Relaxed structures from a DFT study of O on Sb's site at the Al core of the 90° Shockley partial in AlSb (F-43m)

They can include metastable forms and reference structures, such as a clean host or a free molecule. Learned potentials proposed many of the starting structures, and made any amorphous part.

The defect in the dipole's cell (Al288OSb287, charge +1), relaxed in r2SCAN:
576
Lattice="21.3824 -21.4636 0.0156 23.9224 21.4636 -0.0279 0 0 17.4789" pbc="T T T"
Sb 22.254 -18.335 0.014
Al 24.754 -17.432 0.018
Sb 24.642 -14.758 0.011
Sb 17.07 -14.731 0.018
Al 19.603 -13.843 0.016
Al 27.136 -13.838 0.017
Sb 19.565 -11.162 0.018
Sb 27.101 -11.173 0.009
Sb 11.956 -11.144 0.04
Al 22.095 -10.278 0.011
Al 14.48 -10.191 0.038
Sb 22.13 -7.598 0.014
Sb 29.629 -7.638 0.004
Sb 14.503 -7.468 0.049
Al 32.137 -6.764 0.024
Al 9.371 -6.663 0.027
Al 17.084 -6.674 0.023
Al 24.656 -6.706 0.008
Sb 32.194 -4.085 0.024
Sb 9.281 -3.988 0.035
Sb 17.223 -3.999 0.01
Sb 24.78 -4.025 0.009
Al 4.189 -3.116 0.025
Al 19.781 -3.112 0.017
Al 27.309 -3.125 -0.001
Al 1.231 0.455 0.019
Al 22.603 0.462 0.026
Sb 23.001 3.121 0.011
Sb 38.587 3.097 0.016
Al 25.548 4.034 0.007
Al 18.196 4.131 -0.002
Al 41.112 4.051 -0.007
Sb 25.682 6.71 0.007
Sb 33.327 6.665 0.043
Sb 18.227 6.773 0.006
Al 20.726 7.637 0.001
Al 28.22 7.602 0.012
Al 35.871 7.601 0.012
Sb 13.223 10.242 -0.009
Sb 20.739 10.299 0.009
Sb 28.266 10.285 0.008
Al 15.725 11.116 0.032
Al 23.242 11.198 0.001
Al 30.798 11.183 0.022
Sb 23.197 13.872 -0.003
Sb 30.772 13.869 0.007
Al 18.187 14.673 -0.006
Al 25.708 14.767 -0.003
Sb 25.594 17.443 -0.014
Al 20.548 18.318 -0.016
Sb 3.786 -0.45 0.077
Sb 20.034 -0.442 0.076
Al 15.177 0.757 0.051
Al 33.301 3.957 0.094
Sb 15.696 13.776 0.077
Al 34.714 -3.281 0.217
Al 12.679 1.217 0.18
Sb 35.244 -0.668 0.735
Sb 37.89 -0.662 1.933
Al 15.938 -3.041 2.144
Sb 31.334 -0.504 2.13
Al 26.449 0.463 2.111
Sb 11.964 3.035 2.067
Al 9.492 7.598 2.136
Sb 18.488 -18.314 2.195
Al 21.004 -17.416 2.198
Sb 28.387 -14.764 2.182
Sb 20.876 -14.743 2.196
Al 15.753 -13.868 2.203
Al 23.391 -13.854 2.193
Sb 15.747 -11.159 2.202
Sb 23.349 -11.18 2.192
Sb 30.842 -11.21 2.176
Al 33.354 -10.37 2.185
Al 18.293 -10.268 2.205
Al 25.861 -10.286 2.193
Al 10.699 -10.194 2.228
Sb 33.34 -7.721 2.19
Sb 18.333 -7.578 2.212
Sb 25.886 -7.613 2.19
Sb 10.706 -7.464 2.227
Al 20.88 -6.7 2.2
Al 28.401 -6.738 2.185
Al 13.218 -6.447 2.219
Sb 28.495 -4.058 2.183
Sb 5.52 -3.986 2.22
Sb 21.006 -4.019 2.208
Sb 13.277 -3.649 2.17
Al 38.259 -3.305 2.192
Al 31.003 -3.183 2.203
Al 23.551 -3.117 2.19
Sb 23.879 -0.448 2.173
Al 5.101 0.462 2.24
Al 42.794 0.482 2.151
Sb 4.629 3.117 2.182
Sb 19.247 3.11 2.208
Sb 26.828 3.127 2.175
Al 37.182 3.906 2.198
Al 7.11 4.032 2.166
Al 21.775 4.016 2.202
Al 29.41 4.005 2.184
Al 14.387 4.096 2.167
Sb 37.133 6.629 2.186
Sb 14.456 6.746 2.188
Sb 21.914 6.693 2.193
Sb 29.507 6.697 2.189
Al 16.962 7.592 2.198
Al 24.432 7.61 2.193
Al 32.062 7.583 2.237
Sb 16.974 10.25 2.213
Sb 24.484 10.291 2.19
Sb 32.098 10.297 2.209
Al 19.47 11.154 2.195
Al 27.007 11.198 2.192
Sb 19.431 13.824 2.194
Sb 26.988 13.881 2.186
Al 21.922 14.741 2.184
Al 29.514 14.797 2.198
Sb 21.803 17.416 2.17
Al 24.293 18.331 2.167
Sb 23.933 21.004 2.167
Al 35.833 -6.863 2.303
Al 8.059 -3.041 2.279
Sb 16.116 -0.387 2.303
Al 18.753 0.466 2.263
Sb 34.532 3.041 2.327
Sb 35.794 -4.21 2.43
Sb 7.708 -0.377 2.353
Al 33.783 0.459 2.658
Al 38.901 0.462 4.236
Sb 27.575 -0.463 4.33
Sb 41.488 -0.457 4.274
Al 1.261 0.465 4.349
Al 30.083 0.46 4.258
Sb 15.428 2.939 4.335
Al 41.107 4.041 4.345
Al 10.785 4.052 4.298
Sb 10.756 6.713 4.297
Al 20.548 18.337 4.347
Sb 22.265 -18.331 4.378
Al 24.766 -17.43 4.378
Sb 24.638 -14.762 4.375
Sb 17.067 -14.741 4.38
Al 19.601 -13.853 4.379
Al 27.141 -13.88 4.369
Sb 11.959 -11.165 4.397
Sb 19.569 -11.173 4.38
Sb 27.087 -11.213 4.372
Al 22.097 -10.286 4.377
Al 29.592 -10.349 4.363
Al 14.481 -10.203 4.373
Sb 29.582 -7.693 4.371
Sb 22.134 -7.609 4.376
Sb 14.506 -7.479 4.358
Al 32.098 -6.903 4.376
Al 24.655 -6.71 4.373
Al 17.074 -6.63 4.386
Al 9.5 -6.424 4.411
Sb 32.09 -4.266 4.365
Sb 39.484 -4.102 4.406
Sb 24.777 -4.034 4.368
Sb 17.147 -3.938 4.392
Sb 9.63 -3.642 4.425
Al 4.158 -3.134 4.386
Al 19.739 -3.105 4.382
Al 27.3 -3.139 4.364
Sb 3.79 -0.463 4.364
Sb 20.039 -0.436 4.414
Al 22.633 0.46 4.367
Sb 8.326 3.136 4.356
Sb 23.026 3.121 4.371
Sb 30.66 3.094 4.394
Sb 38.563 3.123 4.363
Al 17.948 3.934 4.372
Al 25.571 4.036 4.36
Sb 18.132 6.626 4.379
Sb 25.706 6.72 4.367
Sb 33.322 6.651 4.446
Al 13.233 7.628 4.363
Al 20.644 7.553 4.372
Al 28.244 7.631 4.369
Al 35.871 7.58 4.378
Sb 20.701 10.233 4.372
Sb 13.214 10.276 4.373
Sb 28.309 10.328 4.37
Al 15.731 11.103 4.404
Al 23.207 11.161 4.372
Al 30.847 11.268 4.383
Sb 15.714 13.752 4.448
Sb 23.177 13.84 4.367
Sb 30.881 13.989 4.374
Al 18.186 14.691 4.388
Al 25.687 14.747 4.365
Sb 25.57 17.423 4.353
Al 12.408 -2.439 4.471
Al 14.646 0.194 4.537
Al 33.286 3.941 4.512
Al 34.508 -3.306 4.608
Al 9.066 0.536 4.553
O 12.92 -0.616 4.726
Sb 33.998 -0.683 5.144
Al 11.538 0.336 5.609
Sb 31.339 -0.677 6.31
Sb 11.985 2.97 6.399
Sb 30.847 -11.219 6.543
Al 13.246 -6.552 6.541
Sb 21.016 -4.022 6.548
Al 30.955 -3.31 6.538
Al 23.56 -3.12 6.55
Al 8.018 -3.046 6.543
Sb 23.883 -0.452 6.539
Sb 37.893 -0.509 6.471
Sb 7.502 -0.41 6.541
Al 4.979 0.463 6.546
Al 26.422 0.478 6.528
Al 42.775 0.468 6.462
Sb 4.629 3.13 6.542
Sb 19.233 3.105 6.548
Al 7.115 4.042 6.541
Al 14.409 4.033 6.509
Al 21.768 4.011 6.543
Sb 14.44 6.695 6.533
Al 9.507 7.58 6.494
Al 24.432 7.6 6.548
Sb 26.979 13.867 6.546
Al 21.923 14.747 6.549
Al 29.503 14.778 6.547
Sb 21.807 17.427 6.534
Al 24.299 18.341 6.535
Sb 23.955 21.018 6.498
Sb 18.467 -18.324 6.559
Al 20.993 -17.429 6.562
Sb 20.866 -14.753 6.566
Sb 28.389 -14.756 6.553
Al 23.384 -13.867 6.563
Al 15.796 -13.823 6.564
Sb 23.338 -11.192 6.564
Sb 15.767 -11.13 6.551
Al 18.31 -10.257 6.559
Al 25.85 -10.303 6.554
Al 33.347 -10.344 6.574
Al 10.697 -10.213 6.578
Sb 33.335 -7.692 6.586
Sb 18.347 -7.575 6.552
Sb 25.867 -7.633 6.559
Sb 10.709 -7.491 6.578
Al 35.84 -6.855 6.641
Al 28.382 -6.78 6.56
Al 20.89 -6.698 6.557
Sb 28.444 -4.112 6.558
Sb 5.496 -4.01 6.559
Sb 13.337 -3.82 6.596
Al 38.219 -3.192 6.567
Al 18.733 0.462 6.582
Sb 26.809 3.139 6.552
Al 29.373 4.035 6.551
Al 37.277 4.028 6.583
Sb 21.911 6.688 6.552
Sb 29.492 6.718 6.561
Sb 37.191 6.715 6.561
Al 16.944 7.569 6.562
Al 32.043 7.608 6.6
Sb 16.967 10.232 6.585
Sb 24.482 10.28 6.552
Sb 32.089 10.311 6.572
Al 19.468 11.131 6.557
Al 27.005 11.185 6.552
Sb 19.442 13.797 6.556
Sb 35.805 -4.201 6.72
Al 15.948 -3.055 6.653
Sb 16.087 -0.382 6.731
Sb 34.739 3.093 6.701
Al 35.463 0.504 7.023
Sb 11.202 -0.463 8.249
Sb 27.742 -0.458 8.649
Al 30.339 0.456 8.61
Al 39.145 0.452 8.602
Al 10.791 3.996 8.602
Sb 22.264 -18.334 8.744
Al 24.767 -17.434 8.743
Sb 24.647 -14.759 8.744
Al 27.142 -13.839 8.725
Sb 27.102 -11.173 8.737
Al 22.093 -10.277 8.747
Al 29.62 -10.32 8.732
Al 14.492 -10.235 8.738
Sb 22.128 -7.598 8.748
Sb 29.629 -7.646 8.746
Sb 14.531 -7.533 8.71
Al 17.098 -6.696 8.75
Al 24.654 -6.705 8.743
Sb 39.476 -4.129 8.725
Sb 24.778 -4.024 8.739
Al 4.191 -3.114 8.75
Al 19.802 -3.122 8.747
Al 27.307 -3.123 8.734
Al 11.803 -3.04 8.698
Sb 20.103 -0.456 8.698
Sb 41.651 -0.463 8.68
Al 8.71 0.431 8.735
Al 1.261 0.459 8.734
Al 22.647 0.46 8.703
Sb 8.321 3.105 8.719
Sb 23.01 3.122 8.729
Sb 30.691 3.114 8.709
Sb 15.636 3.254 8.73
Al 25.553 4.035 8.733
Al 18.123 4.083 8.748
Al 41.111 4.051 8.73
Sb 10.745 6.668 8.657
Sb 18.207 6.736 8.748
Sb 25.684 6.711 8.739
Al 13.225 7.585 8.715
Al 20.707 7.618 8.742
Al 28.221 7.602 8.747
Al 35.869 7.593 8.745
Sb 13.218 10.237 8.726
Sb 20.731 10.284 8.746
Sb 28.266 10.284 8.744
Al 23.235 11.191 8.737
Sb 23.195 13.868 8.733
Sb 30.774 13.867 8.743
Al 18.184 14.671 8.732
Al 25.707 14.768 8.731
Sb 25.595 17.445 8.719
Al 20.547 18.317 8.721
Sb 17.069 -14.731 8.754
Al 19.602 -13.843 8.752
Sb 11.957 -11.157 8.767
Sb 19.563 -11.161 8.75
Al 32.135 -6.764 8.763
Al 9.372 -6.663 8.773
Sb 32.191 -4.085 8.764
Sb 9.283 -3.99 8.764
Sb 17.25 -4.025 8.768
Sb 3.829 -0.443 8.769
Sb 38.586 3.096 8.754
Al 33.299 3.954 8.83
Sb 33.325 6.66 8.777
Al 15.72 11.112 8.768
Al 30.798 11.182 8.761
Sb 15.693 13.772 8.815
Al 34.712 -3.282 8.957
Al 15.095 0.666 9.054
Sb 35.238 -0.668 9.477
Al 12.75 0.63 10.128
Sb 37.887 -0.66 10.673
Sb 13.333 -3.91 10.808
Al 26.457 0.462 10.838
Sb 11.958 3.127 10.816
Sb 18.489 -18.308 10.932
Al 21.008 -17.413 10.929
Sb 20.876 -14.74 10.932
Sb 28.379 -14.728 10.903
Al 15.752 -13.872 10.94
Al 23.392 -13.852 10.926
Sb 15.745 -11.165 10.935
Sb 23.346 -11.177 10.93
Sb 30.851 -11.239 10.907
Al 33.353 -10.37 10.92
Al 18.293 -10.28 10.942
Al 25.859 -10.286 10.924
Sb 33.339 -7.721 10.928
Sb 18.336 -7.593 10.949
Sb 25.882 -7.611 10.928
Al 20.879 -6.703 10.936
Al 28.398 -6.737 10.923
Al 13.262 -6.607 10.882
Sb 28.489 -4.056 10.922
Sb 21.02 -4.022 10.942
Al 38.258 -3.304 10.931
Al 30.998 -3.183 10.943
Al 15.973 -3.073 10.916
Al 23.561 -3.116 10.926
Sb 31.32 -0.503 10.871
Sb 23.893 -0.447 10.883
Al 42.8 0.486 10.879
Sb 4.623 3.116 10.915
Sb 19.301 3.119 10.927
Sb 26.83 3.126 10.906
Al 37.179 3.904 10.936
Al 21.81 4.03 10.927
Al 29.409 3.999 10.919
Al 7.081 4.083 10.869
Al 14.391 4.145 10.886
Sb 37.131 6.626 10.923
Sb 21.931 6.704 10.926
Sb 29.503 6.689 10.925
Sb 14.46 6.784 10.922
Al 9.512 7.559 10.855
Al 16.971 7.609 10.932
Al 24.444 7.616 10.927
Sb 16.979 10.263 10.949
Sb 24.486 10.295 10.926
Sb 32.09 10.275 10.945
Al 19.476 11.162 10.931
Al 27.007 11.196 10.928
Sb 19.434 13.831 10.931
Sb 26.981 13.878 10.922
Al 21.926 14.745 10.92
Al 29.506 14.787 10.93
Sb 21.806 17.42 10.906
Al 24.296 18.335 10.9
Sb 23.943 21.009 10.88
Al 10.692 -10.229 10.961
Sb 10.707 -7.517 10.953
Al 35.832 -6.863 11.041
Sb 5.495 -3.995 10.951
Al 8.023 -3.055 10.982
Sb 16.558 -0.455 10.97
Al 19.045 0.448 10.95
Al 5.104 0.459 10.951
Al 32.058 7.567 10.973
Sb 7.703 -0.38 11.063
Sb 34.528 3.04 11.066
Sb 35.793 -4.21 11.169
Al 33.773 0.458 11.397
Sb 12.797 -0.436 12.645
Al 12.16 -3.016 13.041
Sb 41.498 -0.452 13.007
Al 30.069 0.459 13.002
Al 38.908 0.465 12.974
Sb 15.567 3.121 13.048
Al 10.755 4.049 13.04
Sb 22.257 -18.329 13.114
Al 24.758 -17.428 13.112
Sb 24.635 -14.76 13.111
Sb 17.063 -14.731 13.127
Al 19.601 -13.853 13.12
Al 27.134 -13.867 13.103
Sb 11.959 -11.179 13.138
Sb 19.565 -11.173 13.125
Sb 27.084 -11.203 13.108
Al 29.596 -10.356 13.09
Al 22.094 -10.283 13.118
Al 14.486 -10.224 13.121
Sb 29.582 -7.698 13.104
Sb 22.126 -7.603 13.122
Sb 14.509 -7.517 13.105
Al 32.098 -6.903 13.114
Al 17.075 -6.665 13.131
Al 24.651 -6.708 13.115
Al 9.451 -6.541 13.14
Sb 32.087 -4.265 13.104
Sb 39.487 -4.098 13.144
Sb 17.182 -3.979 13.137
Sb 24.774 -4.029 13.113
Sb 9.481 -3.807 13.145
Al 4.147 -3.131 13.122
Al 19.772 -3.11 13.124
Al 27.296 -3.135 13.106
Sb 3.77 -0.461 13.074
Sb 27.555 -0.457 13.079
Al 15.283 0.442 13.105
Al 1.247 0.466 13.074
Al 22.727 0.457 13.119
Sb 23.052 3.125 13.104
Sb 30.652 3.091 13.135
Sb 38.564 3.126 13.102
Sb 8.238 3.268 13.101
Al 18.07 4.018 13.101
Al 25.585 4.036 13.098
Al 41.107 4.049 13.085
Sb 10.752 6.714 13.055
Sb 18.179 6.688 13.113
Sb 25.708 6.718 13.105
Al 13.227 7.643 13.099
Al 20.685 7.589 13.109
Al 28.243 7.618 13.107
Al 35.868 7.571 13.119
Sb 13.213 10.288 13.111
Sb 20.718 10.26 13.111
Sb 28.294 10.309 13.108
Al 15.733 11.109 13.141
Al 23.221 11.175 13.111
Al 30.829 11.227 13.12
Sb 23.181 13.851 13.106
Sb 30.839 13.933 13.11
Al 18.189 14.696 13.126
Al 25.689 14.751 13.104
Sb 25.564 17.425 13.091
Al 20.552 18.341 13.085
Sb 20.183 -0.453 13.167
Sb 33.318 6.643 13.186
Sb 15.716 13.758 13.186
Al 34.506 -3.305 13.347
Al 8.747 0.669 13.343
Al 33.281 3.936 13.252
Sb 33.993 -0.682 13.884
Al 11.104 0.595 14.378
Sb 31.334 -0.676 15.051
Sb 37.898 -0.506 15.209
Al 42.778 0.47 15.201
Al 14.45 4.07 15.247
Al 9.493 7.599 15.236
Sb 23.959 21.021 15.238
Sb 18.466 -18.323 15.299
Al 20.991 -17.428 15.304
Sb 20.866 -14.752 15.308
Sb 28.367 -14.714 15.309
Al 23.385 -13.866 15.303
Al 15.792 -13.809 15.318
Sb 23.338 -11.191 15.304
Sb 30.843 -11.204 15.283
Sb 15.757 -11.111 15.322
Al 18.307 -10.258 15.31
Al 25.851 -10.304 15.298
Al 33.349 -10.341 15.317
Al 10.694 -10.229 15.321
Sb 33.337 -7.69 15.326
Sb 18.341 -7.577 15.312
Sb 25.866 -7.633 15.301
Sb 10.708 -7.516 15.321
Al 28.382 -6.78 15.294
Al 20.884 -6.695 15.31
Al 13.257 -6.589 15.31
Sb 28.443 -4.111 15.297
Sb 5.468 -4.028 15.301
Sb 21.018 -4.017 15.308
Sb 13.325 -3.882 15.317
Al 30.954 -3.31 15.279
Al 38.222 -3.19 15.306
Al 7.98 -3.064 15.306
Al 15.943 -3.053 15.339
Al 23.562 -3.116 15.302
Sb 7.337 -0.446 15.321
Sb 23.878 -0.447 15.337
Al 4.858 0.453 15.308
Al 18.893 0.459 15.329
Al 26.418 0.477 15.297
Sb 4.594 3.129 15.291
Sb 11.978 3.071 15.265
Sb 19.292 3.119 15.285
Sb 26.805 3.139 15.302
Al 21.81 4.022 15.283
Al 29.37 4.032 15.297
Al 37.278 4.03 15.324
Al 7.056 4.097 15.307
Sb 14.45 6.727 15.267
Sb 21.93 6.699 15.292
Sb 29.489 6.714 15.304
Sb 37.19 6.718 15.305
Al 16.959 7.59 15.297
Al 24.446 7.605 15.29
Al 32.04 7.6 15.342
Sb 16.974 10.249 15.324
Sb 24.484 10.283 15.293
Sb 32.084 10.299 15.314
Al 19.477 11.142 15.297
Al 27.005 11.18 15.293
Sb 19.445 13.806 15.296
Sb 26.97 13.86 15.287
Al 21.928 14.752 15.289
Al 29.492 14.76 15.288
Sb 21.809 17.431 15.275
Al 24.301 18.344 15.278
Al 35.842 -6.852 15.381
Sb 16.319 -0.39 15.397
Sb 34.739 3.094 15.441
Sb 35.807 -4.198 15.458
Al 35.466 0.505 15.76
Sb 10.979 -0.554 16.845
Al 39.149 0.452 17.343
Al 11.806 -3.039 17.404
Sb 27.746 -0.459 17.405
Sb 41.656 -0.463 17.422
Al 30.342 0.457 17.356
Sb 8.311 3.127 17.444
Al 10.757 4.099 17.426
Sb 10.733 6.746 17.423
Al 29.615 -10.309 17.472
Sb 39.477 -4.128 17.465
Al 8.581 0.447 17.472
Sb 30.692 3.117 17.453
Sb 15.712 3.341 17.467
Al 13.238 7.591 17.464
